* polar orthorhombic ZrO2 (space group 29) with cation-site K at 6.25% and compensating O vacancies on 4.69% of the O sublattice, fully relaxed Zr30K2O61 supercell, one special quasi-random structure: HSE (remark: not checked against measurements; a more distorted form of the stress-free polar phase is lower) orientationally averaged ε∞ 4.51
* monoclinic (P21/c) ZrO2 with Mg on 9.38% of the cation sites and compensating vacancies on 4.69% of the O sites, stress-free, one quasi-random Zr29Mg3O61 cell: r2SCAN+rVV10 (remark: not checked against measurements) orientationally averaged ε∞ 4.64
* nitrogen-doped HfO2, monoclinic P21/c polymorph, 9.38% anion-site substitution, 4.69% of O sites vacant as compensation, Hf32O55N6 cell at its equilibrium lattice parameters: HSE (remark: not checked against measurements) orientationally averaged ε∞ 4.48
* HfO2 with the monoclinic P21/c structure, Pb acceptors on 6.25% of the cation sublattice, O-site vacancies (3.12%) providing charge compensation, fully relaxed Hf30Pb2O62 supercell, one special quasi-random structure: LDA (remark: not checked against measurements) orientationally averaged ε∞ 5.17